Compound & Symmetry & Method & Softest optical mode frequency at q = 0 (negative if unstable) [cm-1] \\
\hline
TiMo4 & R-3m, rhombohedral & r²SCAN & 205.2 \\